Al vacancy near the interface of pseudomorphic Al₀.₅Ga₀.₅N on GaN(0001), depth 1.6 Å in Al₀.₅Ga₀.₅N from interface 1, GaN Ga-face (0001) contacting Al₀.₅Ga₀.₅N, bonded to 4 N | TASK (remark: one site in one model; shallow levels aren't counted; the defect moves or rebonds away from this site) | thermodynamically stable charge state for E_F at the GaN valence band maximum 3 e | stable charge state for the Fermi level at the GaN conduction band minimum -3 e
N vacancy near the interface of a Si₃N₄ layer on the polar faces of GaN, interface 1, GaN (0001) (Ga face)/amorphous Si₃N₄, d = 3.4 Å into the Si₃N₄ | hybrid DFT (HSE06) (remark: one site in one model; shallow levels aren't counted) | thermodynamically stable charge state for E_F at the GaN valence band maximum 1 e | stable charge state for the Fermi level at the GaN conduction band minimum -1 e
C on N's site with added H near the interface of Al2O3 on GaN(0001), interface 1 (Al₂O₃ on Ga-polar GaN(0001)), 1.5 Å into the GaN | HISS (remark: one site in one model; shallow levels aren't counted; includes a wider rearrangement of the stack; its depth differs with its charge) | thermodynamically stable charge state for E_F at the GaN valence band maximum 4 e | stable charge state for the Fermi level at the GaN conduction band minimum 0.00 e
a Ga vacancy near the interface of SiO2 on the polar faces of GaN, 3.3 Å into the GaN from interface 1, the Ga face, (0001), of GaN against SiO2 | HISS (remark: one site in one model; shallow levels aren't counted; the defect moves or rebonds away from this site; a broken-symmetry spin state) | thermodynamically stable charge state for E_F at the GaN valence band maximum 4 e | stable charge state for the Fermi level at the GaN conduction band minimum -3 e
V_N defect in the interface region of Al₂SiO₅ on GaN(0001), 6.1 Å into the GaN from interface 2 (N-face (0001̄) GaN against Al₂SiO₅), site bonded to 4 Ga | hybrid DFT (HSE06) (remark: one site in one model; shallow levels aren't counted) | thermodynamically stable charge state for E_F at the GaN valence band maximum 3 e | stable charge state for the Fermi level at the GaN conduction band minimum 1 e
an O vacancy near the interface of HfO2 on GaN(0001), 0.8 Å into the amorphous HfO2 from interface 1, the Ga face, (0001), of GaN against HfO2, at a site bonded to 1 Ga + 2 Hf | DFT (r2SCAN) (remark: one site in one model; shallow levels aren't counted; includes a wider rearrangement of the stack; a lower structure may be missing) | thermodynamically stable charge state for E_F at the GaN valence band maximum 2 e | stable charge state for the Fermi level at the GaN conduction band minimum 0.00 e
gallium vacancy near the heterointerface of pseudomorphic Al₀.₂₅Ga₀.₇₅N grown on GaN(0001), 1.0 Å from interface 2 into the Al₀.₂₅Ga₀.₇₅N facing the N-polar (0001̄) face of GaN, bonded to 4 N | TASK (remark: one site in one model; shallow levels aren't counted; the defect moves or rebonds away from this site) | thermodynamically stable charge state for E_F at the GaN valence band maximum 3 e | stable charge state for the Fermi level at the GaN conduction band minimum -3 e